At the HSE06 hybrid DFT level, the (001) surface of Ta8Pt in Fmmm (13.6 Å film) shows a calculated bandgap of 0.00 eV.
At the HSE06 hybrid DFT level, the (001) Pd$_2$Mg surface in Pnma, #62 (thickness t = 16.2 Å) shows an E$_{vac}$ − E$_F$ of 4.04 eV.